First-principles data

vdW-DF2 gives CsBiS2 (R-3m, #166) a cell volume per atom of 33.7 Å^3/atom.
HSE06 gives FePtMnNi5 (P4/mmm, #123) a DOS within ~0.2 eV of E_F of 0.395 states/eV per atom, a spin polarization ratio near the Fermi energy of -42.56 % and a largest local magnetic moment (spin contribution) of 4.122 Bohr magnetons.
r2SCAN+rVV10 gives MoSnSSe3 (P3m1, #156) (remark: without LO-TO splitting) a highest Γ-point phonon frequency of 393 cm^-1.
GFN1-xTB (tight binding) gives ordered AlP0.2As0.8 (Imm2, #44) a B_0 of 68 GPa.
HSE06 gives ordered Ba0.5Ca0.5InAlTe4 (P422, #89) (-3% biaxial strain in the (001) plane) a calculated energy band gap of 1.23 eV.
r²SCAN predicts that BeZn4S5 (I-4m2, #119) (+2.4% biaxial strain in the (001) plane) has a cell volume per atom of 18.9 Å^3/atom.
HSE06 gives MnAl2 (P4/mmm, #123) (remark: doubtful) an enthalpy of formation of 0.04 eV atom⁻¹.
PET-MAD-S 1.6 (machine-learned potential) predicts that BaHgAsH (P4/nmm) has a minimum optical phonon frequency ω_min at the Γ point (imaginary modes negative) of 39.78 cm^-1.
PBEsol gives Ca2Rh (I4/mmm, #139) a calculated energy band gap of 0.00 eV.
PET-MAD-S 1.6+D3(BJ) (machine-learned potential) gives SrPdCl6 (R-3) a cell volume per atom of 25.3 Å^3/atom.
In the lab, unstrained Ru (close-packed hexagonal, P63/mmc) shows a = 2.706, c = 4.282 Å. In the lab, unstrained Ru (cph, P63/mmc) shows a density of 12.45 g/cm³ (293 K). r²SCAN gives hcp Ru (P63/mmc) (-2% uniaxial strain along [1-100]) a lattice parameter a of 2.665 Å, a cell parameter along the c axis of 4.286 Å, a ρ_calc of 12.58 g/cm³, an avg. NN distance r_NN of 2.638 Å, a shortest Ru–neighbor distance in the first coordination shell of 2.638 Å and a first-shell Ru bond distance (max.) of 2.716 Å.
PBEsol gives B2NP (P3m1) (+3% biaxial strain in the (11-20) plane, other dimensions held) a calculated energy band gap of 0.18 eV.